DFT results

Formula, Theory, Remark, Result
In0.125Ga0.875As0.8125Sb0.1875/AlAs0.5625Sb0.4375 on InP(001), HSE06 with spin–orbit coupling, -, conduction band lineup (AlAs0.5625Sb0.4375 measured from In0.125Ga0.875As0.8125Sb0.1875) 0.617 eV; valence band lineup (In0.125Ga0.875As0.8125Sb0.1875 measured from AlAs0.5625Sb0.4375) 0.351 eV; calculated band gap Eg of In0.125Ga0.875As0.8125Sb0.1875 0.585 eV; calculated band gap Eg of AlAs0.5625Sb0.4375 1.553 eV
interface of ZnTe with Hg0.4375Cd0.25Mg0.3125Se on a (001) ZnTe substrate, HSE06 with spin–orbit coupling, -, conduction band lineup (Hg0.4375Cd0.25Mg0.3125Se measured from ZnTe) -1.525 eV; valence band lineup (ZnTe measured from Hg0.4375Cd0.25Mg0.3125Se) 0.669 eV; calculated band gap Eg of ZnTe 1.989 eV; calculated band gap Eg of Hg0.4375Cd0.25Mg0.3125Se 1.133 eV
interface of InxAl1−xAs (x = 0.375) with AlAs1−xSbx (x = 0.4375) on a (001) InP substrate, HSE06 with spin–orbit coupling, -, conduction band lineup (AlAs0.5625Sb0.4375 measured from In0.375Al0.625As) 0.165 eV; valence band lineup (In0.375Al0.625As measured from AlAs0.5625Sb0.4375) -0.223 eV; calculated band gap Eg of In0.375Al0.625As 1.611 eV; calculated band gap Eg of AlAs0.5625Sb0.4375 1.553 eV
interface of Hg0.625Zn0.375S0.875Te0.125 with Zn0.25Mg0.75S0.875Se0.125 on a (001) GaAs substrate, HSE06 with spin–orbit coupling, -, conduction band lineup (Zn0.25Mg0.75S0.875Se0.125 measured from Hg0.625Zn0.375S0.875Te0.125) 1.695 eV; valence band lineup (Hg0.625Zn0.375S0.875Te0.125 measured from Zn0.25Mg0.75S0.875Se0.125) 1.385 eV; calculated band gap Eg of Hg0.625Zn0.375S0.875Te0.125 0.757 eV; calculated band gap Eg of Zn0.25Mg0.75S0.875Se0.125 3.837 eV
interface of KNbO3 with BiGaxIn1−xO3 (x = 0.75) on a (001) BiGa0.75In0.25O3 substrate, a dielectric-dependent hybrid with spin–orbit coupling, this method failed a lab check: barrier for electrons, conduction band lineup (BiGa0.75In0.25O3 measured from KNbO3) 1.275 eV
interface of In0.5625Al0.25Ga0.1875As with In0.3125Ga0.6875As0.4375Sb0.5625 on a (001) GaSb substrate, HSE06 with spin–orbit coupling, -, conduction band lineup (In0.3125Ga0.6875As0.4375Sb0.5625 measured from In0.5625Al0.25Ga0.1875As) 0.090 eV; valence band lineup (In0.5625Al0.25Ga0.1875As measured from In0.3125Ga0.6875As0.4375Sb0.5625) -0.391 eV; calculated band gap Eg of In0.5625Al0.25Ga0.1875As 0.560 eV; calculated band gap Eg of In0.3125Ga0.6875As0.4375Sb0.5625 0.259 eV
interface of In0.875Al0.125As0.5625P0.4375 with InP on a (001) InP substrate, HSE06 with spin–orbit coupling, -, conduction band lineup (InP measured from In0.875Al0.125As0.5625P0.4375) 0.088 eV; valence band lineup (In0.875Al0.125As0.5625P0.4375 measured from InP) 0.260 eV; calculated band gap Eg of In0.875Al0.125As0.5625P0.4375 1.036 eV; calculated band gap Eg of InP 1.384 eV
interface of Al0.6875Ga0.3125P0.375Sb0.625 with ZnxCd1−xSe (x = 0.625) on a (110) InP substrate, HSE06 with spin–orbit coupling, this method failed a lab check: barrier for electrons, conduction band lineup (Zn0.625Cd0.375Se measured from Al0.6875Ga0.3125P0.375Sb0.625) -0.699 eV
interface of Al0.1875Ga0.8125As0.125Sb0.875 with GaSb on a (001) InAs substrate, HSE06 with spin–orbit coupling, -, conduction band lineup (GaSb measured from Al0.1875Ga0.8125As0.125Sb0.875) 0.008 eV; valence band lineup (Al0.1875Ga0.8125As0.125Sb0.875 measured from GaSb) -0.134 eV; calculated band gap Eg of Al0.1875Ga0.8125As0.125Sb0.875 0.737 eV; calculated band gap Eg of GaSb 0.610 eV
interface of AlAs1−xSbx (x = 0.5625) with InxGa1−xAs (x = 0.5625) on a (001) InP substrate, HSE06 with spin–orbit coupling, -, conduction band lineup (In0.5625Ga0.4375As measured from AlAs0.4375Sb0.5625) -0.908 eV; valence band lineup (AlAs0.4375Sb0.5625 measured from In0.5625Ga0.4375As) 0.029 eV; calculated band gap Eg of AlAs0.4375Sb0.5625 1.480 eV; calculated band gap Eg of In0.5625Ga0.4375As 0.601 eV
interface of β-(AlxGa1−x)2O3 (x = 0.625) with β-(AlxGa1−x)2O3 (x = 0.75) on a (−201) β-Al1.5Ga0.5O3 substrate, a dielectric-dependent hybrid with spin–orbit coupling, -, conduction band lineup (β-Al1.5Ga0.5O3 measured from β-Al1.25Ga0.75O3) 0.191 eV; calculated band gap Eg of β-Al1.25Ga0.75O3 6.748 eV; calculated band gap Eg of β-Al1.5Ga0.5O3 7.043 eV
interface of In0.0625Al0.4375Ga0.5Sb with GaSb on a (001) Al0.9375Ga0.0625Sb substrate, HSE06 with spin–orbit coupling, -, conduction band lineup (GaSb measured from In0.0625Al0.4375Ga0.5Sb) -0.396 eV; valence band lineup (In0.0625Al0.4375Ga0.5Sb measured from GaSb) -0.231 eV; calculated band gap Eg of In0.0625Al0.4375Ga0.5Sb 1.104 eV; calculated band gap Eg of GaSb 0.477 eV